* monoclinic lithium tetraiodoindate (C2, #5): DFT (PBE) ΔH_f -0.77 eV/atom
* As (Cmmm), no spin: DFT (PBE) ΔH_f 0.17 eV/atom [lab value: As (γ, yellow): formation enthalpy = 3.53 kcal/mol (298 K, relative to α gray As)]
* trigonal NpNa2F6 (P321, #150): r2SCAN meta-GGA ΔH_f -3.60 eV/atom
* hexagonal SnNi2Sb (P-6m2, #187): r2SCAN meta-GGA ΔH_f -0.26 eV/atom
* rhombohedral PdFeCu3O8 (R3m, #160): r2SCAN meta-GGA ΔH_f -0.73 eV/atom
* BaRh4B4 (P42/n): DFT (PBE) ΔH_f -0.41 eV/atom
* CdNiF6 (R-3): r2SCAN meta-GGA ΔH_f -2.02 eV/atom
* orthorhombic Ni4TiSi (Pmn2_1, #31): r2SCAN meta-GGA ΔH_f -0.48 eV/atom
* tetragonal CdNa2S2 (I4_1/acd, #142): r2SCAN meta-GGA ΔH_f -0.81 eV/atom
* monoclinic cesium hexachlorobismuthate(III) (P2_1/c, #14): r²SCAN+rVV10 ΔH_f -1.94 eV/atom
* triclinic antimony pentafluoride (P-1, #2): r²SCAN+D4 ΔH_f -2.41 eV/atom
* tetragonal RbICl4 (I4/mcm, #140): DFT (PBE) ΔH_f -0.90 eV/atom
* monoclinic CuCs3O2 (P2_1/m, #11): r2SCAN meta-GGA ΔH_f -1.13 eV/atom
* monoclinic In2ZnP2 (Cm, #8): r²SCAN+rVV10 ΔH_f -0.14 eV/atom
* cubic Laves phase Cr2Ta: DFT (PBE) ΔH_f -0.12 eV/atom [lab value: formation enthalpy = -27 kJ/mol (cubic, 298 K)]
* CoSeO3·H2O (P-1): r²SCAN+U ΔH_f -1.08 eV/atom